Simulation summary

1. Sn₄PbSe₅(100) slab in I4/mmm, 8.6 Å thick film: DFT-PBE nearest-neighbor distance averaged over all atoms 2.819 Å, slab thickness between the outermost nuclei 6.606 Å, shortest interatomic distance d_min 2.805 Å